Computed values

amorphous In-Zn-O with In:Zn = 1:3, In atom (neighbours O at 2.10, 2.10, 2.12, 2.21 and 2.27 Å; nearest metal Zn at 3.26 Å; 2.6 Å from the defect) at an O vacancy (charge +1; the missing O was bonded to 2 In and 2 Zn; nearest metals In at 1.8 Å, Zn at 2.3 Å, In at 2.6 Å, Zn at 3.2 Å and Zn at 3.3 Å)
functional: HSE06 on r²SCAN geometries
remark: a learned potential made the glass; it may ionize in a larger cell; this form is never the stable one in HSE06
Ns↑ − Ns↓ in the atom's PAW sphere: 0.004 electrons
p-orbital spin population in the atom's PAW sphere: 0.003 electrons
d-orbital spin population in the atom's PAW sphere: 0.004 electrons